Calculated properties

1. Zn7Au2Pd2 (#12): DFT (r2SCAN) modulus of the gold nuclear quadrupole coupling e²Qq/h 184 MHz, max. NQR freq. (Au) 101 MHz